DFT results

Crystal  Space group  Functional  Remark  Highest-frequency Γ mode without LO–TO splitting [cm-1]
Li3Ga  #225  GGA-PBE  without LO-TO splitting  374
HfVN2  #187  PET-OMat-S (machine-learned potential)  without LO-TO splitting  619